With r²SCAN+rVV10, we obtain for In4S9Sb2 [P-3c1] a density of 4.73 g/cm³, an energy above competing phases of 77 meV/atom and a cohesive energy of 3.48 eV/atom.